ScNi in Pm-3m, monocrystalline with (001) top facet, current flow along [100], zero surface specularity | r2SCAN + a Boltzmann size-effect model (remark: not checked against measurements; its bulk resistivity comes from a calculation that missed its lab check) | 295 K resistivity of a square nanowire, 5 nm × 5 nm cross-section 16.2 μΩ-cm | 295 K resistivity of a square nanowire, 10 nm × 10 nm cross-section 12.4 μΩ-cm | 295 K resistivity of a square nanowire, 20 nm × 20 nm cross-section 10.3 μΩ-cm
hexagonal close-packed Ru, monocrystalline with (11-20) top facet, current flow along [0001], zero surface specularity | r2SCAN + a Boltzmann size-effect model (remark: not checked against measurements) | 295 K resistivity of a square nanowire, 5 nm × 5 nm cross-section 10.2 μΩ-cm | 295 K resistivity of a square nanowire, 10 nm × 10 nm cross-section 8.06 μΩ-cm | 295 K resistivity of a square nanowire, 20 nm × 20 nm cross-section 6.83 μΩ-cm